Computed values

Crystal, Space group, Case, Method, Remark, Result
triclinic NbVMnSe4 (niobium vanadium manganese selenide), P1, "Te incorporated on the Se sublattice (Te_Se) (next to 1 Mn, 1 Nb and 2 V), 1 in 16", r2SCAN, -, net magnetic moment of the simulation cell (spin only) 0.001 μ_B; max. atomic spin moment m_s 4.374 μ_B
tetragonal Ta-Ir compound TaIr, I41/amd, "Nb incorporated on the Ta sublattice (Nb_Ta), 1 in 18", r2SCAN, -, average DOS within approximately ±0.4 eV of the Fermi level 0.528 states/eV per atom
tetragonal Ca-La-Y compound CaLa9Y2, P4/mmm, -, r2SCAN, -, average DOS within approximately ±0.4 eV of the Fermi level 1.471 states/eV per atom
tetragonal Ti2NbGe2 (titanium niobium germanide), P4/mbm, "neutral Ge vacancy (V_Ge), 40-atom cell, from the pure elements", SevenNet-0 (machine-learned potential), -, ΔE_f 2.52 eV
orthorhombic AgSnCrSe3 (silver tin chromium selenide), Cmcm, "(010) slab, 14.4 Å film", PBEsol+DMFT, -, calculated band gap 0.00 eV
tetragonal La3Co2Si2N3, I4/mmm, -, PBEsol, without LO-TO splitting, maximum zone-center phonon frequency (no LO-TO splitting) 762 1/cm
LaCu2Al3, P6/mmm, -, LDA, -, average DOS within approximately ±0.4 eV of the Fermi level 0.338 states/eV per atom
orthorhombic Hf-Cu-Zn compound Hf6CuZn5, Immm, "(001) slab, 6.9 Å film", HSE06, -, work function φ 4.46 eV